tetragonal Nb3Si (100) on top of hexagonal Na3Sb (10-11) was studied in r²SCAN+rVV10 with HSE06 band edges (remark: this method failed a lab check: a barrier's change between two metals on one substrate), where its electron injection barrier equals -0.347 eV and its hole injection barrier equals 1.24 eV.

Fe (110)/Ca-ended CaSnO3 (010) (orthorhombic perovskite structure) was studied in r²SCAN+rVV10 with HSE06 band edges, where its electron injection barrier equals 0.359 eV.

Within r²SCAN with HSE06 band edges, the interface between RhSi and In2AsP (001) (remark: this method failed a lab check: a barrier's change between two contacts on one III–V crystal; this method failed a lab check: a barrier's change between two nitrides or other such compounds on Si or Ge) is found to have an electron injection barrier of -0.00827 eV and a hole injection barrier of 0.759 eV.

the Pd (100)/ZrSe2 monolayer junction was studied in r²SCAN+rVV10 with HSE06 band edges (remark: this method failed a lab check: a barrier's change between two contacts, against spectra), where its electron injection barrier equals 0.420 eV and its hole injection barrier equals 0.623 eV.

Fm-3m Ir(111) on P63mc InN(0001)B, fit 2 was studied in r²SCAN+rVV10 with HSE06 band edges (remark: this method failed a lab check: a barrier's change between two metals on one substrate), where its electron injection barrier equals -0.764 eV and its hole injection barrier equals 1.45 eV.

Within r²SCAN+rVV10 with HSE06 band edges, hexagonal Ni3N (0001) on top of rock-salt CdO (100) (remark: this method failed a lab check: a barrier's change between two metals on one substrate) is found to have an electron injection barrier of -1.11 eV and a hole injection barrier of 1.99 eV.

cubic HoTl (100) on top of cubic BeS (110) was studied in r²SCAN+rVV10 with HSE06 band edges (remark: this method failed a lab check: a barrier's change between two metals on one substrate; 4f levels left out), where its electron injection barrier equals 0.958 eV and its hole injection barrier equals 3.12 eV.

Within r²SCAN with HSE06 band edges, Ru on InAlP2(110) (remark: this method failed a lab check: a barrier's change between two contacts on one III–V crystal; this method failed a lab check: a barrier's change between two nitrides or other such compounds on Si or Ge) is found to have an electron injection barrier of 0.919 eV and a hole injection barrier of 1.31 eV.

the interface between In and BAs (110) was studied in r²SCAN with HSE06 band edges (remark: this method failed a lab check: a barrier's change between two contacts on one III–V crystal; this method failed a lab check: a barrier's change between two nitrides or other such compounds on Si or Ge), where its electron injection barrier equals 1.55 eV and its hole injection barrier equals 0.214 eV.

α-Ga (100) on top of cubic C (111), coincidence cell 2 was studied in r²SCAN+rVV10 with HSE06 band edges (remark: this method failed a lab check: a barrier's change between two metals on one substrate), where its electron injection barrier equals 4.15 eV and its hole injection barrier equals 1.16 eV.

hexagonal Ti2AlC (0001) on top of cubic C (100), coincidence cell 2 was studied in r²SCAN+rVV10 with HSE06 band edges (remark: this method failed a lab check: a barrier's change between two metals on one substrate), where its electron injection barrier equals 3.93 eV and its hole injection barrier equals 1.37 eV.

Within r²SCAN+rVV10 with HSE06 band edges, B2 VTc (100) on top of cubic RbHgF3 (100) (remark: this method failed a lab check: a barrier's change between two metals on one substrate) is found to have an electron injection barrier of -0.148 eV and a hole injection barrier of 2.37 eV.

the interface between IrGe and SiGe (100) was studied in r²SCAN with HSE06 band edges, where its electron injection barrier equals 0.835 eV and its hole injection barrier equals 0.200 eV.

hexagonal NbN (10-10) on top of cubic GaN (100) was studied in r²SCAN+rVV10 with HSE06 band edges (remark: this method failed a lab check: a barrier's change between two metals on one substrate), where its electron injection barrier equals 2.33 eV and its hole injection barrier equals 0.672 eV.

Within r²SCAN+rVV10 with HSE06 band edges, hexagonal La (0001) on top of tetragonal GeO2 (110) (remark: this method failed a lab check: a barrier's change between two metals on one substrate) is found to have an electron injection barrier of 0.208 eV and a hole injection barrier of 3.54 eV.

cubic LaRu2 (111) on top of cubic NaCl (100), coincidence cell 2 was studied in r²SCAN+rVV10 with HSE06 band edges (remark: this method failed a lab check: a barrier's change between two metals on one substrate), where its electron injection barrier equals 1.25 eV and its hole injection barrier equals 5.44 eV.

hexagonal Ti (0001) on top of zinc-blende ZnTe (110) was studied in r²SCAN+rVV10 with HSE06 band edges (remark: this method failed a lab check: a barrier's change between two metals on one substrate), where its electron injection barrier equals 0.653 eV and its hole injection barrier equals 1.38 eV.

P63/mmc Zn(0001) on P63mc AlN(10-10) was studied in r²SCAN+rVV10 with HSE06 band edges (remark: this method failed a lab check: a barrier's change between two metals on one substrate), where its electron injection barrier equals 2.69 eV and its hole injection barrier equals 2.96 eV.

Within r²SCAN+rVV10 with HSE06 band edges, L21 Co2FeAl (110) on top of orthorhombic MoO3 (100) (remark: this method failed a lab check: a barrier's change between two metals on one substrate) is found to have an electron injection barrier of 0.223 eV and a hole injection barrier of 2.98 eV.

Within r²SCAN+rVV10 with HSE06 band edges, Cd(0001) on HfO2(001) (tetragonal zirconia structure) is found to have an electron injection barrier of 1.25 eV.

W(110) on ZrO2-ended BaZrO3(001) (cubic perovskite structure) was studied in r²SCAN+rVV10 with HSE06 band edges, where its electron injection barrier equals 1.02 eV.

Rh(001) on ZnWO4(010) (wolframite structure) was studied in r²SCAN+rVV10 with HSE06 band edges, where its electron injection barrier equals 0.889 eV.

trigonal NiTe2 (0001) on top of 4H-CdBr2 (0001) [4H polytype] was studied in r²SCAN+rVV10 with HSE06 band edges (remark: this method failed a lab check: a barrier's change between two metals on one substrate), where its electron injection barrier equals 0.591 eV and its hole injection barrier equals 3.30 eV.

Within r²SCAN+rVV10 with HSE06 band edges, the Au (100)/WSi2N4 monolayer junction (remark: this method failed a lab check: a barrier's change between two contacts, against spectra) is found to have an electron injection barrier of 1.50 eV and a hole injection barrier of 1.20 eV.

the interface between Au and InAs (110) was studied in r²SCAN with HSE06 band edges (remark: this method failed a lab check: a barrier's change between two contacts on one III–V crystal; this method failed a lab check: a barrier's change between two nitrides or other such compounds on Si or Ge), where its electron injection barrier equals -0.257 eV and its hole injection barrier equals 0.506 eV. When Au on InAs is measured, the Schottky barrier for holes is 0.47 eV.

Within r²SCAN with hybrid band edges, amorphous BaTiO3/4H-SiC (remark: a learned potential made the glass; this method failed a lab check: barrier for electrons) is found to have a CBO (barrier for electrons) of 0.395 eV.

Within r²SCAN+rVV10 with HSE06 band edges, tetragonal MoO2 (100) on top of hexagonal AlN (10-10), coincidence cell 2 (remark: this method failed a lab check: a barrier's change between two metals on one substrate) is found to have an electron injection barrier of 3.49 eV and a hole injection barrier of 2.15 eV.

PdSi on InGaAs2(001) was studied in r²SCAN with HSE06 band edges (remark: this method failed a lab check: a barrier's change between two contacts on one III–V crystal; this method failed a lab check: a barrier's change between two nitrides or other such compounds on Si or Ge), where its electron injection barrier equals 0.0178 eV and its hole injection barrier equals 0.501 eV.

the interface between Na and Ge (100) was studied in r²SCAN with HSE06 band edges, where its electron injection barrier equals 0.477 eV and its hole injection barrier equals 0.175 eV.

cubic TaN (100) on top of orthorhombic CaSc2O4 (001) was studied in r²SCAN+rVV10 with HSE06 band edges (remark: this method failed a lab check: a barrier's change between two metals on one substrate), where its electron injection barrier equals 0.817 eV and its hole injection barrier equals 4.38 eV.

Within r²SCAN with HSE06 band edges, the interface between Ca and Si (110) (remark: this method failed a lab check: a barrier's change between two nitrides or other such compounds on Si or Ge) is found to have an electron injection barrier of 0.570 eV and a hole injection barrier of 0.549 eV. Measurements on Ca on Si find a Schottky barrier for electrons of 0.4 eV (300 K, n-type, highest reported value).

Within r²SCAN+rVV10 with HSE06 band edges, Cmce Ga(001) on P-3m1 MgI2(01-11) (remark: this method failed a lab check: a barrier's change between two metals on one substrate) is found to have an electron injection barrier of 2.04 eV and a hole injection barrier of 2.10 eV.